{"formula": "clean molybdenum (110) surface", "case": "reaction MoOF4 → MoF4* + O*, 1.12 nm² cell", "xc": "RPBE//r2SCAN+rVV10", "remark": "not checked against measurements; a structure isn't fully relaxed", "energy of the adsorbed products relative to the separated reactants [eV]": -2.66}
{"formula": "decomposition of surface-bound RuO(C6H6) to surface-bound Ru(C6H6) and oxygen adatom on Ru(0001)", "xc": "r2SCAN+rVV10//rev-vdW-DF2", "remark": "this method puts whole depositions too far uphill", "reaction energy relative to isolated adsorbed species, without coadsorbate interactions [eV]": -0.50}
{"formula": "amorphous SiO2 with 4.1 OH per nm²", "case": "reaction [C4H7O2]* + Ru(tmm)(CO)3 → [C4H7O2]Ru(tmm)(CO)2* + CO (Ru(tmm)(CO)3 = tricarbonyl(trimethylenemethane)ruthenium) at a full inhibitor layer of butanoic acid (bound by nPrCOOH + OH* → C4H7O2* + H2O; 3.4 per nm²), less one molecule per cell,, 1.45 nm² cell", "xc": "rev-vdW-DF2//r2SCAN+rVV10", "remark": "not checked against measurements; one patch of a glass that a learned potential made; the separated products may be too high; the slab has a lower form", "energy of the separated products relative to the separated reactants [eV]": 0.99}